Computed values

| Crystal | Space group | Method | Electron effective mass [m_0] |
|---|---|---|---|
| Na2In(CO3)(PO4) | P2_1/m | DFT-r2SCAN | 0.63 |
| SrLa3Ni2O8 | Amm2 | r2SCAN+U | 1.60 |
| Am3O4Br | Cmcm | DFT-r2SCAN | 5.10 |
| BaPdP2O7 | Pnma | DFT-r2SCAN | 8.90 |
| Na4HgP2 | R-3m | r2SCAN+rVV10 | 0.71 |
| LiIn2TiCl6 | P-1 | r2SCAN+U | 5.70 |
| SrCaZrTiO6 | F-43m | DFT-r2SCAN | 0.73 |
| C4H6N4O | P2_1/c | r2SCAN+rVV10 | 6.60 |
| BaTbAgS3 | C2/m | r2SCAN+rVV10 | 0.45 |
| SrZnSb | C2/m | r2SCAN+rVV10 | 0.40 |
| PbAl2Si2O8 feldspar | - | DFT-r2SCAN | 1.10 |
| Sc2TeS2 | Immm | r2SCAN+rVV10 | 0.66 |